Task: estimate the HSE result for a missing indium atom adjacent to a tin-for-indium substitution (V(In)–Sn(In)) in InGaZnO4 (space group P2/m) (Ga and Zn ordered in rows, charge -1, spin 1/2, on the In site with 6 O at a mean 2.19 Å and the In site with 6 O at a mean 2.19 Å, about C1 symmetry, nucleus: In with 6 O at 2.09 to 2.26 Å, 2.23 Å from the atom with the most spin) (remark: the isotropic part lacks core polarization).
Answer: isotropic ¹¹⁵In hyperfine coupling a -78.6 MHz and axial ¹¹⁵In hyperfine coupling b (A∥ = a + 2b) -2.15 MHz

Task: estimate the PBEsol on HSE06 geometries result for Ni on In's site in bixbyite In2O3 (space group Ia-3) (charge 0, spin 1/2, on the In site with 6 O at a mean 2.18 Å, about Ci symmetry, nucleus: In with 6 O at 2.12 to 2.24 Å, 3.79 Å from the atom with the most spin, mean of 2 alike) (remark: the isotropic part lacks core polarization).
Answer: isotropic ¹¹⁵In hyperfine coupling a 0.61 MHz and axial ¹¹⁵In hyperfine coupling b (A∥ = a + 2b) -0.30 MHz